First-principles data

When C20H16Cd2N10O16 in P-1 is calculated with HSE06, the computed smallest valence-to-conduction band separation at the same k-point is 3.05 eV and the computed band gap with SOC is 3.05 eV.
We ran HSE06 on Sr2YbPaO6 in R-3m and found that its computed smallest valence-to-conduction band separation at the same k-point is 4.85 eV.
When FrH4I3 in C2/m is calculated with HSE06, the computed smallest valence-to-conduction band separation at the same k-point is 2.62 eV, the computed band gap with SOC is 2.29 eV and the computed direct gap Eg,dir with spin-orbit coupling included is 2.35 eV.
We ran HSE06 on Rb2SrNiF6 in Fm-3m and found that its computed smallest valence-to-conduction band separation at the same k-point is 6.56 eV.
We ran HSE06 on Y3InSe6 in Cmc21 and found that its computed smallest valence-to-conduction band separation at the same k-point is 2.49 eV and its computed band gap with SOC is 2.29 eV.
When Sn3VBr8 in R-3m is calculated with HSE06, the computed smallest valence-to-conduction band separation at the same k-point is 2.62 eV and the computed band gap with SOC is 2.57 eV.
We ran HSE06 on Fr2Ag2ZrTe4 in C222 and found that its computed smallest valence-to-conduction band separation at the same k-point is 2.35 eV, its computed band gap with SOC is 2.02 eV and its computed direct gap Eg,dir with spin-orbit coupling included is 2.32 eV.
When Rb3AgF4 in Pmn21 is calculated with HSE06, the computed smallest valence-to-conduction band separation at the same k-point is 4.77 eV and the computed band gap with SOC is 4.23 eV.